Simulation summary

Task: estimate the r2SCAN meta-GGA result for an O atom (bonded to 2 In and 1 Ga; 3.61 Å from the defect) at an O vacancy (charge +2; the missing O was bonded to 2 In and 1 Zn; nearest metals In at 2.2 Å, Ga at 2.4 Å, Zn at 2.7 Å, Ga at 3.0 Å and In at 3.0 Å) in amorphous InGaZnO4 (remark: not checked against measurements; a learned potential made the glass; without the cell's charged background, about 0.2 eV higher per unit of positive charge; with the core hole its sign may differ).
Answer: initial-state ΔBE(O 1s) vs. the O mean in the defect-free film -0.30 eV and O 1s BE shift (initial state only, same atom, defective minus pristine) -0.15 eV